Computed values

With r2SCAN, we obtain for ZnAl8 in I4/mmm a calculated density of 3.30 g cm⁻³, a formation energy with respect to competing phases of 18 meV/atom, an atomization energy per atom of 3.35 eV per atom and a DOS at E_F of 0.32 per eV per atom.
Calculations on MgTi₃N₄ in Cmmm with linear response in r²SCAN yield an electron-phonon mass enhancement parameter λ of 0.61.
With r²SCANh, we obtain for PbZrO4 in I41/a an ε_∞ of 5.49, a frequency of the lowest-lying optic mode at the zone centre of 27 cm-1 and a top of the phonon spectrum at Γ with the LO–TO correction applied of 684 cm-1.
Calculations on Ag₃In₂(123̄2) in P3̄m1 with r2SCAN yield a γ_surf of 0.4 J/m^2.
Calculations on Sc₃GeS₂(105) in Immm with r2SCAN yield an E_vac − E_F of 3.2 eV.
With r2SCAN, we obtain for wurtzite-derived Zn₂PN₃ a V/N of 10 Å³/atom.
With derived from AMSET without the carriers' screening of phonons (r²SCAN's bands fitted to HSE06's, with spin-orbit coupling), and from the phonons' Boltzmann equation (r²SCAN+U), we obtain for TiGe₂O₆ in P4₂/mnm (temperature: 300) a maximum p-type thermoelectric figure of merit at 900 K (κ_L scaled from 300 K) of 0.0326.
Calculations on L11 NiCu with r2SCAN yield a V/N of 11 Å³/atom.
Calculations on Sn4S5 in I4/m with HSE06 yield a calculated bandgap of 0.0 eV.
Calculations on GdCo₂In in Pmma with r2SCAN yield a calculated bandgap of 0.0 eV.
Calculations on Ta3Al in Pm-3n with revTPSS yield a calculated bandgap of 0.0 eV. In experiments on Ta3Al (phase not stated), the band gap is 0 eV (metallic, no gap).
Calculations on ZnMnCl4 in P21/c with r²SCAN+U+rVV10 yield a site magnetic moment (max.) of 4.45 Bohr magnetons, a magnetization of 0.00 T and a min(E_non-FM) − E_FM of -7 meV per magnetic atom.